Q: What does DFT (PBEsol) give for a free-standing 0.46 nm diameter [110] nanowire of nickel (Fm-3m) (4 atoms per repeat)?
A: The fractional coordination loss 1 − ⟨Z⟩/Z_bulk of the ideal cut (neighbors within 2.94 Å) is 46 % and the undercoordinated atom fraction (as cut, before relaxation) is 100 %.

Q: What does r2SCAN meta-GGA give for a free-standing 0.74 nm diameter [111] nanowire of Mo3Al (Pm-3n) (24 atoms per repeat, as Al6Mo18)?
A: The fractional coordination loss 1 − ⟨Z⟩/Z_bulk of the ideal cut (neighbors within 3.32 Å) is 37 % and the undercoordinated atom fraction (as cut, before relaxation) is 88 %.